Simulation summary

Calculations on PtAg₂ (Fm3̄m) with r2SCAN meta-GGA (remark: doubtful: differences from other cells or methods may come from unequal k-meshes, smearings or other settings) yield a bulk modulus B of 106 GPa.

With MACE-MPA-0 (machine-learned potential), we obtain for ordered In₀.₂₅Sc₀.₅Al₀.₂₅N (P3m1) a bulk modulus B of 142 GPa.

Calculations on MoCoCu₂ (Amm2) with SevenNet-0 (machine-learned potential) yield a bulk modulus B of 182 GPa.

Calculations on CaCd₂ZnO₄ (P1) with MACE-MPA-0 (machine-learned potential) yield a bulk modulus B of 85 GPa.

Calculations on rock-salt VC (Fm-3m) with AM05 yield a bulk modulus B of 325 GPa.

With MACE-MPA-0 (machine-learned potential), we obtain for GaNbO4 (I-4m2) a bulk modulus B of 165 GPa.

With MACE-MPA-0+D3(BJ) (machine-learned potential), we obtain for ScAl₃O₆ (R3) a bulk modulus B of 212 GPa.

Calculations on WMoN2 (C2/m) with MACE-MPA-0 (machine-learned potential) yield a bulk modulus B of 445 GPa.

With DFT (PBE), we obtain for B2 IrAl (Pm-3m) a bulk modulus B of 230 GPa.

With DFT (PBEsol), we obtain for ordered In₀.₅Al₀.₅P (P4̄m2) a bulk modulus B of 76 GPa.

In the lab, SiC (phase not stated) shows a bulk modulus of 220 GPa (approximate). With r2SCAN meta-GGA, we obtain for 8H-SiC (initial symmetry P63mc) a bulk modulus B of 227 GPa.

Calculations on ZrVCl₆ (Fm3̄m) with DFT (PBE) (remark: not the ground state) yield a bulk modulus B of 45 GPa.